* BiU$_{2}$ON (I$\bar{4}$m2): r²SCAN, for the best-conducting or the mean polarisation (remark: above a zero of ε1 at 6.38 eV that is too damped to count) lowest plasmon energy (best-conducting or mean polarization) 15.60 eV
* stannite CuZn$_{2}$GaSe$_{4}$: DD-RSH-CAM with spin-orbit coupling calculated band gap 2.3 eV